Computed values

formula  case  method  remark  result
zincblende GeSi  palladium substituting for silicon, an ordered alloy, charge -1, spin 1/2, about C1 symmetry, nucleus: Ge with 4 Si at 2.40 Å, 5.96 Å from the atom with the most spin  DD-PBE0 on HSE06 geometries  not the lowest state that a search found; the ground state is unsure; sensitive to the k-mesh  spin density integrated over the atom's Voronoi cell 0.028 electrons
fluorinated α-Al2O3(0001) with 10.2 F/nm²  ligand transfer F* + NbCl5 → Cl* + NbFCl4, which hands Cl to a top Al atom (originally bonded to 2 O and 2 F), 1.37 nm² slab cell  r²SCAN+rVV10  the starting site has a lower form  ΔZPE of adsorption before reaction 0.03 eV; ZPVE correction to ΔE_rxn (separated products relative to separated reactants) -0.01 eV